Calculated properties

Ba2CuH6 (I4/mmm) by HSE (remark: doubtful: it includes the strain energy of another functional's geometry) => ΔHf -0.3 eV per atom
Hf3S3Se2Te (P3m1) by rev-vdW-DF2 => ΔHf -1.4 eV per atom
UPd2Sn3 (P6/mmm) by HSE (remark: not the ground state; doubtful: it includes the strain energy of another functional's geometry) => ΔHf -0.4 eV per atom
Cu2NF (I41/amd) by SevenNet-l3i5 (machine-learned potential) => ΔHf 0.0 eV per atom
Au4Hf2Se5S (Pm) by PET-OMat-S (machine-learned potential) => ΔHf -0.6 eV per atom
MoGa (Pm-3m) by r²SCAN-L => ΔHf 0.2 eV per atom
Zr8Ir5RhCo2 (Cm) by r²SCAN => ΔHf -0.8 eV per atom
Ag3ZrSe4 (Pc) by GGA-PBEsol => ΔHf -0.4 eV per atom
BaV3O8 (P21/m) by GGA-PBEsol => ΔHf -2.6 eV per atom
Hf3WCo2Ge3 (Amm2) by r²SCAN => ΔHf -0.5 eV per atom
Pb2MgSbAs (Cmc21) by GGA-PBEsol => ΔHf -0.1 eV per atom
C3H6Te (P21/c) by OFR2 (remark: doubtful: it includes the strain energy of another functional's geometry) => ΔHf 0.0 eV per atom
SrAg4Zn (P-6m2) by GGA-PBEsol => ΔHf -0.2 eV per atom
MoPdSe4 (P21/c) by HSE => ΔHf -0.3 eV per atom
Ca3PbSe4 (P4/mmm) by vdW-DF-cx => ΔHf -1.8 eV per atom
Cd6Se5S (P-62m) by r²SCAN => ΔHf -0.6 eV per atom
NaGaAs (C2/m) by GGA-PBEsol => ΔHf -0.4 eV per atom
NiGaF5 (Immm) by r²SCAN => ΔHf -2.5 eV per atom
MgBi2O6 (P42/mnm) by DFT-LDA (remark: doubtful: it includes the strain energy of another functional's geometry) => ΔHf -1.6 eV per atom
Rb2CdSiTe4 (I-42m) by GGA-PBEsol => ΔHf -0.6 eV per atom
C12H12N2Se2 (P-1) by DFT-LDA (remark: doubtful: it includes the strain energy of another functional's geometry) => ΔHf -0.1 eV per atom
Au3CuSn3 (R-3) by HSE => ΔHf 0.0 eV per atom
CuGaOSe (P3m1) by MACE-MPA-0 (machine-learned potential) => ΔHf -0.7 eV per atom
L12 Pt3Ag by r²SCAN => ΔHf 0.0 eV per atom